Computed values

Task: estimate the r²SCAN result for Sn on Ga's site with added H near the interface of amorphous SiO2 on amorphous InGaZnO4 (2.6 Å into the amorphous InGaZnO4 from interface 1) (remark: one site in one model; shallow levels aren't counted).
Answer: stable charge state q for any E$_{F}$ in the a-InGaZnO$_{4}$ gap 2 e